Simulation summary

| compound | space group | functional | mean Bader charge (P) [e] | mean Bader charge (Se) [e] |
|---|---|---|---|---|
| P2Se | Cm | r2SCAN+rVV10 | 0.12 | -0.24 |